Q: What does r²SCAN+rVV10 give for the (3-1-21) surface of Pd20Sb7 (R-3)?
A: The surface energy γ is 1.58 J m-2.

Task: estimate the r2SCAN meta-GGA result for the (-111) surface of Ba8Sr7MoO4(O2)14 (P1).
Answer: surface energy γ 0.51 J m-2

Q: What does r2SCAN meta-GGA give for Ga$_{6}$Co$_{5}$Mn(011) surface (Immm, orthorhombic)?
A: The surface energy γ is 1.62 J m-2.

Task: estimate the r2SCAN meta-GGA result for the (20-21) surface of Ti2SiC (P63/mmc).
Answer: surface energy γ 2.12 J m-2

Q: What does r2SCAN meta-GGA give for TiSmGe(001) surface (I4/mmm, tetragonal)?
A: The surface energy γ is 0.78 J m-2.

Q: What does r2SCAN meta-GGA give for BiZnNi(110) surface (F$\bar{4}$3m, cubic) (spin polarisation off)?
A: The surface energy γ is 0.80 J m-2.

Task: estimate the r2SCAN meta-GGA result for HoPr$_{2}$Si$_{2}$(211) surface (P4/mbm, tetragonal).
Answer: surface energy γ 1.17 J m-2

Q: What does r2SCAN meta-GGA give for Zr$_{15}$CrO$_{32}$(2$\bar{1}$0) surface (P1, triclinic)?
A: The surface energy γ is 1.22 J m-2.

Q: What does r2SCAN meta-GGA give for the (221) surface of V3B2 (P4/mbm)?
A: The surface energy γ is 3.87 J m-2.

Task: estimate the r²SCAN+U+rVV10 result for beta-copper(II) pyrovanadate(100) surface (C2/c, monoclinic).
Answer: surface energy γ 0.81 J m-2

Q: What does r2SCAN meta-GGA give for AlMgLa$_{3}$S$_{7}$(11$\bar{2}$1) surface (P6$_{3}$, hexagonal)?
A: The surface energy γ is 0.78 J m-2.

Q: What does r²SCAN+rVV10 give for GdHCl$_{2}$(10$\bar{1}$) surface (P2$_{1}$/m, monoclinic)?
A: The surface energy γ is 0.26 J m-2.